Simulation summary

## β-carborundum, magnesium incorporated on the carbon sublattice, 1×10²⁰ cm⁻³ defects in the +4 charge state, Mg displaced on relaxation into an interstitial–vacancy-like pair, without phonon–carrier scattering
PBEsol (partly with r2SCAN force constants) + T-matrix and Boltzmann transport results
remark: the same calculation in r2SCAN missed its lab check on dopants that give free carriers; the defect's scattering is probably a little low; may not be converged in the phonon mesh; from a small supercell, whose images affect the defect strongly
suppression of the phonon thermal conductivity at room temperature: 66 %
added lattice thermal resistivity Δ(1/κ_L) at room temperature: 4.0 m K/kW

## boron nitride (space group F-43m), sulfur incorporated on the nitrogen sublattice, defect charge +1, concentration 1e20 cm⁻³, carrier-phonon scattering not included
PBEsol (partly with r2SCAN force constants) + T-matrix and Boltzmann transport results
remark: the same calculation in r2SCAN missed its lab check on dopants that give free carriers; the defect's scattering is probably a little low
suppression of the phonon thermal conductivity at room temperature: 38 %
added lattice thermal resistivity Δ(1/κ_L) at room temperature: 0.72 m K/kW

## aluminium antimonide, nitrogen incorporated on the antimony sublattice, defect conc. 1E20/cm³, charge 0
PBEsol (partly with r2SCAN force constants) + T-matrix and Boltzmann transport results
remark: the same calculation in r2SCAN missed its lab check
suppression of the phonon thermal conductivity at room temperature: 47 %
added lattice thermal resistivity Δ(1/κ_L) at room temperature: 22 m K/kW

## carbon (space group Fd-3m), zirconium at a substitutional site, defect conc. 1E20/cm³, charge 0
r2SCAN + T-matrix and Boltzmann transport results
remark: this method missed its lab check
suppression of the phonon thermal conductivity at room temperature: 83 %
added lattice thermal resistivity Δ(1/κ_L) at room temperature: 2.0 m K/kW

## zinc-blende GaP (space group F-43m), As on Ga's site, charge +2, no free-carrier scattering, 1e20 defects/cm³
HSE06 (partly with r2SCAN force constants) + T-matrix and Boltzmann transport results
remark: the same calculation in r2SCAN missed its lab check on dopants that give free carriers; the defect's scattering is probably a little low
suppression of the phonon thermal conductivity at room temperature: 24 %
added lattice thermal resistivity Δ(1/κ_L) at room temperature: 2.7 m K/kW

## magnesium monoxide, chromium incorporated on the magnesium sublattice, 1 × 10^20 defects per cm^3, each with charge +1 and 3 unpaired electrons, no phonon scattering by free carriers
r2SCAN + T-matrix and Boltzmann transport results
remark: this method missed its lab check on dopants that give free carriers; the defect's scattering is probably a little low; leaves out scattering by the defect's spin or reorientation
suppression of the phonon thermal conductivity at room temperature: 9.3 %
added lattice thermal resistivity Δ(1/κ_L) at room temperature: 1.9 m K/kW

## beta-Si3N4 (space group P63/m), interstitial Li, charge +1, no free-carrier scattering, 1e20 defects/cm³, averaged over directions
HSE06 (partly with r2SCAN force constants) + T-matrix and Boltzmann transport results
remark: the same calculation in r2SCAN missed its lab check on dopants that give free carriers; the defect's scattering is probably a little low; this method makes the pure crystal's conductivity far too high; a defect's relative effect may be much too large; rough, as an atom is too loosely held to be harmonic
suppression of the phonon thermal conductivity at room temperature: 14 %

## corundum (aluminum(III) oxide), phosphorus incorporated on the oxygen sublattice, direction-averaged, q = -1, n_def = 1e20 cm⁻³, carrier-phonon scattering not included
PBEsol (partly with r2SCAN force constants) + T-matrix and Boltzmann transport results
remark: the same calculation in r2SCAN missed its lab check on dopants that give free carriers; the defect's scattering is probably a little low
suppression of the phonon thermal conductivity at room temperature: 26 %
added lattice thermal resistivity Δ(1/κ_L) at room temperature: 9.5 m K/kW

## germanium, yttrium at a substitutional site, defect charge -1, Y in a relaxed off-site position, scattering by free carriers excluded, 1e20 defects per cm³
HSE06 (partly with r2SCAN force constants) + T-matrix and Boltzmann transport results
remark: the same calculation in r2SCAN missed its lab check on dopants that give free carriers; from a small supercell, whose images affect the defect strongly; rough, as an atom is too loosely held to be harmonic
suppression of the phonon thermal conductivity at room temperature: 65 %
added lattice thermal resistivity Δ(1/κ_L) at room temperature: 28 m K/kW

## aluminium nitride, lead incorporated on the aluminum sublattice, direction-averaged, q = -1, n_def = 1e20 cm⁻³, carrier-phonon scattering not included
HSE06 (partly with r2SCAN force constants) + T-matrix and Boltzmann transport results
remark: the same calculation in r2SCAN missed its lab check on dopants that give free carriers; the defect's scattering is probably a little low
suppression of the phonon thermal conductivity at room temperature: 73 %
added lattice thermal resistivity Δ(1/κ_L) at room temperature: 8.0 m K/kW

## IGZO (space group R3m), platinum incorporated on the zinc sublattice, ordered host, defect charge +2, spin moment 2 μ_B per defect, carrier scattering of phonons omitted, defect density 1E20/cm³, direction-averaged
PBEsol (partly with r2SCAN force constants) + T-matrix and Boltzmann transport results
remark: the same calculation in r2SCAN missed its lab check on dopants that give free carriers; the defect's scattering is probably a little low; leaves out scattering by the defect's spin or reorientation; the real, disordered material conducts heat much less well; probably a little high, from the phonon mesh
suppression of the phonon thermal conductivity at room temperature: 39 %
added lattice thermal resistivity Δ(1/κ_L) at room temperature: 27 m K/kW

## beta-gallium sesquioxide, vacancy on O's site, 4-fold coordinated O site, charge state 0, defect density 1e20 cm^-3, isotropic average
HSE06 (partly with r2SCAN force constants) + T-matrix and Boltzmann transport results
remark: the same calculation in r2SCAN missed its lab check; probably a little high, from the phonon mesh; a lower structure may have been missed; this charge state may not be the stable one
suppression of the phonon thermal conductivity at room temperature: 16 %
added lattice thermal resistivity Δ(1/κ_L) at room temperature: 12 m K/kW

## indium mononitride, vacancy on In's site, direction-averaged, q = -3, n_def = 1e20 cm⁻³, carrier-phonon scattering not included
r2SCAN + T-matrix and Boltzmann transport results
remark: this method missed its lab check on dopants that give free carriers; the defect's scattering is probably a little low; a lower structure may have been missed; this charge state may not be the stable one
suppression of the phonon thermal conductivity at room temperature: 72 %
added lattice thermal resistivity Δ(1/κ_L) at room temperature: 22 m K/kW

## wurtzite GaN (space group P63mc), interstitial H, charge -1, no free-carrier scattering, 1e20 defects/cm³, averaged over directions
r2SCAN + T-matrix and Boltzmann transport results
remark: this method missed its lab check on dopants that give free carriers; the defect's scattering is probably a little low
suppression of the phonon thermal conductivity at room temperature: 34 %
added lattice thermal resistivity Δ(1/κ_L) at room temperature: 2.2 m K/kW

## zinc-blende AlAs (space group F-43m), Mo on Al's site, charge +1, 2 unpaired electrons, no free-carrier scattering, 1e20 defects/cm³
PBEsol (partly with r2SCAN force constants) + T-matrix and Boltzmann transport results
remark: the same calculation in r2SCAN missed its lab check on dopants that give free carriers; the defect's scattering is probably a little low; leaves out scattering by the defect's spin or reorientation
suppression of the phonon thermal conductivity at room temperature: 53 %
added lattice thermal resistivity Δ(1/κ_L) at room temperature: 16 m K/kW

## zinc-blende GaAs (space group F-43m), Al on Ga's site, neutral, 1e20 defects/cm³
PBEsol (partly with r2SCAN force constants) + T-matrix and Boltzmann transport results
remark: the same calculation in r2SCAN missed its lab check
suppression of the phonon thermal conductivity at room temperature: 11 %
added lattice thermal resistivity Δ(1/κ_L) at room temperature: 3.4 m K/kW

## c-diindium trioxide, magnesium interstitial defect, defect charge +2, concentration 1e20 cm⁻³, carrier-phonon scattering not included
PBEsol (partly with r2SCAN force constants) + T-matrix and Boltzmann transport results
remark: the same calculation in r2SCAN missed its lab check on dopants that give free carriers; the defect's scattering is probably a little low
suppression of the phonon thermal conductivity at room temperature: 14 %
added lattice thermal resistivity Δ(1/κ_L) at room temperature: 13 m K/kW

## zinc-blende BP (space group F-43m), interstitial Si, charge +2, no free-carrier scattering, 1e20 defects/cm³
r2SCAN + T-matrix and Boltzmann transport results
remark: this method missed its lab check on dopants that give free carriers
suppression of the phonon thermal conductivity at room temperature: 59 %
added lattice thermal resistivity Δ(1/κ_L) at room temperature: 3.0 m K/kW

## indium monophosphide, arsenic incorporated on the indium sublattice, defect conc. 1E20/cm³, charge 0
HSE06 (partly with r2SCAN force constants) + T-matrix and Boltzmann transport results
remark: the same calculation in r2SCAN missed its lab check; from a small supercell, whose images affect the defect strongly
suppression of the phonon thermal conductivity at room temperature: 76 %
added lattice thermal resistivity Δ(1/κ_L) at room temperature: 44 m K/kW

## rutile SnO2 (space group P42/mnm), C on O's site, charge +4, C relaxed off the site, like an interstitial beside a vacancy, no free-carrier scattering, 1e20 defects/cm³, averaged over directions
HSE06 (partly with r2SCAN force constants) + T-matrix and Boltzmann transport results
remark: the same calculation in r2SCAN missed its lab check on dopants that give free carriers; the defect's scattering is probably a little low; rough, as a distortion around the defect is nearly unstable
suppression of the phonon thermal conductivity at room temperature: 60 %
added lattice thermal resistivity Δ(1/κ_L) at room temperature: 32 m K/kW

## cubic boron monoarsenide, phosphorus incorporated on the boron sublattice, defect charge +2, concentration 1e20 cm⁻³, carrier-phonon scattering not included
r2SCAN + T-matrix and Boltzmann transport results
remark: this method missed its lab check on dopants that give free carriers
suppression of the phonon thermal conductivity at room temperature: 80 %
added lattice thermal resistivity Δ(1/κ_L) at room temperature: 2.8 m K/kW

## zinc-blende GeSi (space group F-43m), gallium incorporated on the silicon sublattice, ordered cell, defect charge -1, defect density 1e20 cm⁻³, scattering by free carriers not included
r2SCAN + T-matrix and Boltzmann transport results
remark: this method missed its lab check on dopants that give free carriers; the real, disordered material conducts heat much less well
suppression of the phonon thermal conductivity at room temperature: 43 %
added lattice thermal resistivity Δ(1/κ_L) at room temperature: 5.9 m K/kW

## diamond cubic Si (space group Fd-3m), F on Si's site, neutral, 1 unpaired electron, F relaxed off the site, like an interstitial beside a vacancy, 1e20 defects/cm³
PBEsol (partly with r2SCAN force constants) + T-matrix and Boltzmann transport results
remark: the same calculation in r2SCAN missed its lab check; leaves out scattering by the defect's spin or reorientation; rough, as its spin state depends on the k-points; rough, as an atom is too loosely held to be harmonic
suppression of the phonon thermal conductivity at room temperature: 72 %
added lattice thermal resistivity Δ(1/κ_L) at room temperature: 20 m K/kW

## monoclinic hafnium(IV) oxide (space group P21/c), vacancy on O's site, 4-fold coordinated O site, charge state 0, defect density 1e20 cm^-3, isotropic average
PBEsol (partly with r2SCAN force constants) + T-matrix and Boltzmann transport results
remark: the same calculation in r2SCAN missed its lab check; the host's anharmonic force constants fit less well than usual; a lower structure may have been missed; this charge state may not be the stable one
suppression of the phonon thermal conductivity at room temperature: 5.8 %
added lattice thermal resistivity Δ(1/κ_L) at room temperature: 4.7 m K/kW

## gallium(III) antimonide, phosphorus incorporated on the gallium sublattice, defect conc. 1E20/cm³, charge 0
HSE06 (partly with r2SCAN force constants) + T-matrix and Boltzmann transport results
remark: the same calculation in r2SCAN missed its lab check; rough, as its electronic state depends on the k-points; the force constants are rough
suppression of the phonon thermal conductivity at room temperature: 69 %
added lattice thermal resistivity Δ(1/κ_L) at room temperature: 55 m K/kW